DFT results

Compound & Symmetry & Theory & Density [g/cm^3] & Cohesive energy (E$_{coh}$) [eV atom⁻¹] \\
\hline
SrSnN$_{2}$ & R-3m, no. 166 & DFT-r2SCAN & 6.74 & 4.07 \\